[PBEsol] Sr-Rh-Ni compound SrRhNi in Imma: Debye temperature (elastic) = 308.5 K
[PBEsol] Zr2CSb in R-3m: Debye temperature (elastic) = 319.6 K
[vdW-DF3-opt2] InMg2NaSe2S2 in Fmm2: Debye temperature (elastic) = 219.4 K
[PBEsol] W2IrRh in P4/mmm: Debye temperature (elastic) = 428.3 K
[PBEsol] ordered InP0.2Sb0.8 in R3m: Debye temperature (elastic) = 204.1 K
[PBEsol] ordered Mg0.5Hg0.25Zn0.25S in P3m1: Debye temperature (elastic) = 258.4 K
[PBEsol] Mo-Ru-Ni compound Mo2RuNi in P4/mmm: Debye temperature (elastic) = 485.3 K
[PBEsol] CaGeF4 in Amm2: Debye temperature (elastic) = 380.4 K